formula; method; Hf–N bond length in the adsorbate [Å]
Hf(HBr)NBr2 adsorbed on Hf/N-terminated HfN(100); rev-vdW-DF2; 1.86